DFT-r2SCAN gives B replacing Si at the coincidence interface between tetragonal MoSi₂ (110) and body-centred cubic Ta (110) (one impurity atom per 1.06 nm², near-coincidence match of 3:7 surface cells, in-plane rotation 24.7°, misfit accommodated by straining the tantalum 1.4% and -3.1%) (remark: this method missed its lab check; an idealized interface, with no sites tried inside the Ta; the conductor would break within itself first) a Δ(2γ_int) per solute atom in the Rice-Wang model, solute on the Ta fracture surface (negative = embrittling) of -0.50 eV and a segregation-induced change in ideal work of fracture per unit area, solute ending up on the Ta fracture surface of -0.08 J/m2.
DFT-r2SCAN predicts that S substituting for Ir at the coincidence interface of IrAl(110) with Ta-terminated WC-type TaN(0001) (areal solute density 1/1.14 nm⁻², commensurate 9:16 surface cells, θ = 5.9°, ε(TaN) = -0.4%, -4.2%) (remark: this method missed its lab check; an idealized interface, with no sites tried inside the TaN; the host has moments that may be an artifact; the conductor would break within itself first) has an effect of solute on work of separation, per solute atom, Rice-Wang (positive = cohesion-enhancing, negative = embrittling), IrAl-side fracture surface carrying the solute of -1.67 eV and a solute-induced change in the work of separation per unit area, with the solute left on the IrAl fracture surface of -0.23 J/m2.
RPBE gives Ta replacing Ti at the (131) twin boundary in C54-phase TiSi₂ (area per solute 0.73 nm², axis convention a < b < c) (remark: not checked against measurements) a ΔW_sep per solute atom (Rice-Wang), solute at the most stable site of either fracture surface, negative for embrittlement of -0.03 eV.
rev-vdW-DF2 predicts that Zn solute at the Ru(0001)∥BLG coincidence-lattice interface (one solute in every 0.82 nm², 13:16 surface cells coincident, 13.9° twist, graphene lattice strained by -1% and -1%) (remark: the same calculation in r2SCAN missed its lab check; an idealized interface, with no sites tried inside the graphene) has a Δ(2γ_int) per solute atom in the Rice-Wang model, solute on the Ru fracture surface (negative = embrittling) of -0.17 eV.
RPBE predicts that the bcc Mo Σ11 (113)[11̄0] symmetric tilt grain boundary containing Mg (one solute per 0.99 nm² of boundary area) (remark: only its sign in r2SCAN was checked against measurements) has a ΔW_sep per solute atom (Rice-Wang), solute at the most stable site of either fracture surface, negative for embrittlement of -0.66 eV.
DFT-r2SCAN gives S segregated at the Σ9 (114)[11̄0] symmetric tilt grain boundary in bcc W (one solute per 0.85 nm² of boundary area) (remark: only its sign was checked against measurements) a ΔW_sep per solute atom (Rice-Wang), solute at the most stable site of either fracture surface, negative for embrittlement of -2.61 eV and a ΔW_sep per unit area with the solute on its preferred fracture surface, at the most stable site of -0.49 J/m2.
RPBE+D4 gives Al substituting for Si at the coincidence CoSi₂–bilayer graphene interface (Si-terminated CoSi₂(111)) (one solute in every 1.10 nm², 3:7 surface cells coincident, 10.9° twist, graphene lattice strained by 0.1% and 0.1%) (remark: the same calculation in r2SCAN missed its lab check; an idealized interface, with no sites tried inside the graphene) an effect of solute on work of separation, per solute atom, Rice-Wang (positive = cohesion-enhancing, negative = embrittling), CoSi₂-side fracture surface carrying the solute of 0.01 eV.
RPBE predicts that V at the coincidence boundary between Cu (111) and Ru (0001) (one impurity atom per 0.72 nm², near-coincidence match of 13:12 surface cells, in-plane rotation 16.1°, misfit accommodated by straining the ruthenium -2.7% and -2.7%) (remark: the same calculation in r2SCAN missed its lab check; an idealized interface, with no sites tried inside the Ru; the conductor would break within itself first) has a Δ(2γ_int) per solute atom in the Rice-Wang model, solute on the Cu fracture surface (negative = embrittling) of 0.99 eV.
RPBE predicts that lanthanum at the coincidence-lattice interface of copper (111) with the nitrogen-terminated (111) face of TiN (areal solute density 1/0.66 nm⁻², commensurate 4:3 surface cells, θ = 30°, ε(TiN) = -2.4%, -2.4%) (remark: the same calculation in r2SCAN missed its lab check; an idealized interface, with no sites tried inside the TiN; may depend strongly on the coverage; the two sides sheared, so it depends on the coverage) has a Δ(2γ_int) per solute atom in the Rice-Wang model, solute on the Cu fracture surface (negative = embrittling) of -0.21 eV.
DFT-r2SCAN predicts that Ag at the coincidence-site interface formed by Ru(0001) and WC-structure TaN(0001) with Ta termination (areal solute density 1/1.01 nm⁻², commensurate 16:13 surface cells, θ = 13.9°, ε(TaN) = 2.2%, 2.2%) (remark: this method missed its lab check; an idealized interface, with no sites tried inside the TaN; the host has moments that may be an artifact; the conductor would break within itself first) has a Δ(2γ_int) per solute atom in the Rice-Wang model, solute on the Ru fracture surface (negative = embrittling) of -1.08 eV and a segregation-induced change in ideal work of fracture per unit area, solute ending up on the Ru fracture surface of -0.17 J/m2.
DFT-r2SCAN gives Co segregated at the Σ3 (111)[11̄0] symmetric tilt grain boundary in fcc Ir (one solute per 0.77 nm² of boundary area) (remark: only its sign was checked against measurements) a Rice-Wang strengthening energy per solute atom (positive = strengthening, negative = embrittling), solute left at its as-cleaved site of 0.11 eV and a change in ideal work of separation per area, solute remaining where cleavage leaves it of 0.02 J/m2.
RPBE gives W substituting for Al at the coincidence interface of Al-terminated θ-CuAl2(001) with Ti(0001) (one impurity atom per 1.08 nm², near-coincidence match of 3:15 surface cells, in-plane rotation 15°, misfit accommodated by straining the titanium 0.1% and -3.6%) (remark: the same calculation in r2SCAN missed its lab check; an idealized interface, with no sites tried inside the Ti; the partner has distorted; the interface was relaxed in a higher electronic state; the conductor would break within itself first; the fracture surfaces are metastable) an effect of solute on work of separation, per solute atom, Rice-Wang (positive = cohesion-enhancing, negative = embrittling), CuAl₂-side fracture surface carrying the solute of 0.97 eV.
RPBE gives the Σ3 (112)[11̄0] symmetric tilt CSL boundary in CsCl-type IrAl with Al substituted by Mo (one solute per 0.88 nm² of boundary area) (remark: not checked against measurements) a ΔW_sep per solute atom (Rice-Wang), solute at the most stable site of either fracture surface, negative for embrittlement of -0.88 eV.
DFT-PBEsol gives Ru at a Σ = 13 (320)[001] symmetric tilt GB in face-centred cubic Cu (one solute per 0.69 nm² of boundary area) (remark: only its sign in r2SCAN was checked against measurements) a ΔW_sep per solute atom (Rice-Wang), solute at the most stable site of either fracture surface, negative for embrittlement of 0.08 eV.
DFT-PBEsol gives Cu on a Si site at the Si-terminated CoSi₂(111)/N-terminated wurtzite AlN(0001̄) coincidence interface (areal solute density 1/1.10 nm⁻², commensurate 9:13 surface cells, θ = 13.9°, ε(AlN) = 0.7%, 0.7%) (remark: the same calculation in r2SCAN missed its lab check; an idealized interface, with no sites tried inside the AlN; the conductor would break within itself first; includes a transfer of charge that parted faces wouldn't have) an effect of solute on work of separation, per solute atom, Rice-Wang (positive = cohesion-enhancing, negative = embrittling), AlN-side fracture surface carrying the solute of 0.62 eV.
DFT-PBEsol predicts that interstitial N at the coincidence interface of tetragonal MoSi2(110) with N-terminated WC-type TaN(0001) (one solute atom per 0.71 nm², matched at 4:9 surface cells, rotated by 0.1°, TaN strained by 2.8% and 2.5%) (remark: the same calculation in r2SCAN missed its lab check; an idealized interface, with no sites tried inside the TaN; the fracture surfaces are metastable) has an effect of solute on work of separation, per solute atom, Rice-Wang (positive = cohesion-enhancing, negative = embrittling), MoSi₂-side fracture surface carrying the solute of -1.47 eV.